Mg2SnO4 (Pbam) by r²SCAN -> highest zone-center phonon frequency of the computed cell 704.0 cm-1
PbZn3TeSe2S (Pm) by BEEF-vdW -> highest zone-center phonon frequency of the computed cell 282.9 cm-1, enthalpy of mixing ΔH_mix from the Pm end members PbZn3TeSe3 and PbZn3TeS3 -8.725 meV atom⁻¹
Cs2Pb2O3 (I213) by r²SCAN -> highest zone-center phonon frequency of the computed cell 588.9 cm-1
Au4Sn (I-42m) by PET-OMat-S (machine-learned potential) -> highest zone-center phonon frequency of the computed cell 162.0 cm-1